Calculated properties

Task: estimate the SevenNet-0 (machine-learned potential) result for Li7TaO6 (R3) (-2.25% biaxial strain in the (11-20) plane).
Answer: cell volume per atom 9.3 A^3/atom

Q: What does MACE-MPA-0 (machine-learned potential) give for tetragonal PbSiO4 (I-4)?
A: The cell volume per atom is 19.2 A^3/atom.